- AgCuMgSiTe4 (I-4): hybrid DFT (HSE06) calculated Eg (direct) 1.78 eV
- BaCa7N4Br4 (R3m), (01-12) surface: DFT (r2SCAN) γ_surf 0.41 J m-2
- hexagonal TiTaN2(11-20) (P-6m2): DFT (r2SCAN) WF 4.25 eV
- Be2GaSi2N5 (C2221), (401) surface: DFT (r2SCAN) (remark: may be polar) γ_surf 2.74 J m-2